compound	method	remark	result
tetragonal CuGaS2(101)/trigonal SnS2(0001)	r2SCAN+rVV10	-	ideal work of separation (W_sep) 0.29 J/m2; minimum atom–atom distance between film and substrate 2.22 Å; interfacial dipole energy 0.01 eV
Be(0001)/MgO(110) interface	r2SCAN+rVV10	this method failed a lab check: a work of adhesion's change between two substrates	separation work 1.89 J/m2; work of adhesion (capped at twice the metal surface energy) 1.89 J/m2; wetting angle θ 93 degrees
Fd-3m LuIr2(100) on P212121 As2O5(100)	r2SCAN+rVV10	-	minimum atom–atom distance between film and substrate 2.03 Å; interfacial dipole energy -2.68 eV
crystalline Cu3Pd electrode on amorphous Al2O3, interfacial oxygen 7 nm⁻²	r2SCAN	a learned potential made the glass; this method failed its lab check	effective work function (EWF) 6.447 eV
tetragonal LaOF(101)/orthorhombic MgTe2O5(010)	r2SCAN+rVV10 with HSE06 band edges	-	valence band discontinuity ΔEv (positive if higher in the film) -0.61 eV; conduction band discontinuity ΔEc (positive if higher in the film) 2.52 eV
B2 PrHg(100)/kesterite-type Cu2ZnSnS4(100)	r2SCAN+rVV10	-	minimum atom–atom distance between film and substrate 2.78 Å; interfacial dipole energy -1.40 eV
tetragonal TiAlN2(001) [rock salt (100)]/tetragonal GeO2(100)	r2SCAN+rVV10	this method failed a lab check: work of separation	ideal work of separation (W_sep) 2.33 J/m2
ZnO(10-10) with a RuO2 overlayer	r2SCAN with HSE06 band edges	this method failed its lab check	electron Schottky barrier 0.80 eV; hole Schottky barrier 1.70 eV